DFT results

The (001) surface of Al (P4132) (5.2 Å film) was studied in HSE, where its calculated band gap equals 0.00 eV. When bulk Al (Fm-3m) is measured, the band gap is 0 eV (a metal, no gap).
Within SevenNet-l3i5 (machine-learned potential), the (11-20) surface of InGaZnO4 (R3m, rhombohedral) (8.3 Å thick film) is found to have a surface energy γ of 0.96 J/m².
The (100) surface of PtSiS (Pca2_1, orthorhombic) (5.8 Å thick film) was studied in GGA-PBEsol, where its ionisation energy equals 5.85 eV.
ordered Mg0.8Zn0.2Se (R3m, rhombohedral) was studied in SCAN, where its calculated band gap equals 2.45 eV.
An Ag-on-Cu substitution (Ag_Cu) in ScPd2Cu (P4/mmm, tetragonal) (site fraction 1/8) was studied in GGA-PBEsol, where its ΔE_sub equals 0.11 eV.
The (111) surface of Cs2CeCl6 (Fm-3m, cubic) (6.1 Å thick film) was studied in GGA-PBEsol, where its electron affinity (EA) equals 5.14 eV.
Co2Ni3Al2 (C2/m) was studied in WC, where its D(E) averaged from about 0.2 eV below to about 0.2 eV above EF equals 0.890 states/eV per atom, its near-EF spin polarization equals -40.05 % and its largest local spin magnetic moment μ_spin equals 1.320 μB.
Within GGA-PBEsol, the (11-20) surface of HfTi2MoN4 (P-3m1, trigonal) (4.4 Å thick film) is found to have a surface energy γ of 2.70 J/m².
Within HISS, the (110) surface of ordered HgS0.5Se0.5 (I-42d, tetragonal) (12.7 Å thick film) is found to have an ionisation energy of 6.19 eV.
Within DFT-LDA, As substituting for Bi in Ba2BiTaO6 (C2/m) (1 in 4) (remark: doubtful: it includes the strain energy of another functional's geometry) is found to have a ΔE_sub of 0.69 eV.
Within GGA-PBEsol, Cr2CoB2 (P4/mbm, tetragonal) is found to have an elastic constant C13 of 267.1 GPa, an elastic constant C33 of 411.9 GPa, an elastic constant C44 of 249.0 GPa, a largest local spin magnetic moment μ_spin of 0.321 μB, a Poisson's ratio (Voigt–Reuss–Hill average) of 0.265 and an isotropic aggregate VP of 8.799 km/s.
FeZrBr6 (C2/m, monoclinic) was studied in rVV10, where its calculated largest gap near EF equals 0.829 eV and its calculated energy gap between occupied and unoccupied states equals 0.747 eV.